Simulation summary

- nitrogen on the oxygen site near the interface of SiO2 on polar-face GaN, interface 1, GaN (0001) (Ga face)/amorphous SiO2, d = 1.3 Å into the SiO2, site bonded to 1 Ga + 1 Si atoms: TASK (remark: one site in one model; one charge is only metastable; includes a wider rearrangement of the stack; the same calculation in HSE06 missed its lab check) +2/+1 trap level above the GaN valence band edge -0.24 eV
- Ga vacancy-3H complex in the near-interface region of Al2SiO5 on GaN(0001), depth 3.5 Å in the GaN, Ga-polar (0001) face against Al2SiO5, interface 1: HSE06 (remark: one site in one model; a metastable level; includes a wider rearrangement of the stack; an unsure charge correction; its depth differs with its charge; this method missed its lab check) +5/+4 trap level above the GaN valence band edge 1.56 eV, +4/+3 trap level above the GaN valence band edge 1.63 eV, +3/+2 trap level above the GaN valence band edge 1.67 eV
- Ga on Al's site near the interface of Al2O3 on GaN(0001), 4.8 Å into the amorphous Al2O3 from interface 1, the Ga face, (0001), of GaN against Al2O3, at a site bonded to 4 O: HISS (remark: one site in one model; one charge is only metastable; the glass itself may hold the carrier; the same calculation in HSE06 missed its lab check) 0/-1 trap level above the GaN valence band edge 4.41 eV
- interstitial H near the interface of Si3N4 on GaN(1-100), 0.0 Å into the GaN from interface 2, bonded to 1 N at charge +1, bonded to 1 Si at charge -1: TASK (remark: one site in one model; a metastable level in HSE06; the defect moves or rebonds away from this site; the H stays a proton, with its electrons on the stack's own atoms; its depth differs with its charge; the same calculation in HSE06 missed its lab check) 0/-1 trap level above the GaN valence band edge 2.20 eV
- near-interface H_i at the GaN(0001)/HfO2 interface, Ga-face (0001) GaN against a-HfO2, interface 1, 1.3 Å into the amorphous side, neighbours 1 O (charge +1) or 2 Hf (charge -1): HISS (remark: one site in one model; one charge is only metastable; the H stays a proton, with its electrons on the stack's own atoms; the same calculation in HSE06 missed its lab check) +1/0 trap level above the GaN valence band edge 4.62 eV
- N vacancy near the interface of Al0.5Ga0.5N strained in-plane to the GaN(0001) lattice, 1.5 Å into Al0.5Ga0.5N off interface 2, where GaN presents its N face (000-1) to Al0.5Ga0.5N, 2×Al + 2×Ga coordination: TASK (remark: one site in one model; the same calculation in HSE06 missed its lab check) +1/0 trap level above the GaN valence band edge 2.77 eV, 0/-1 trap level above the GaN valence band edge 3.06 eV
- a Ga vacancy near the interface of pseudomorphic Al0.25Ga0.75N on GaN(0001), 4.2 Å into the Al0.25Ga0.75N from interface 1, the Ga face, (0001), of GaN against Al0.25Ga0.75N: TASK (remark: one site in one model; one charge is only metastable; the defect moves or rebonds away from this site; a broken-symmetry spin state; the same calculation in HSE06 missed its lab check) +2/+1 trap level above the GaN valence band edge -0.31 eV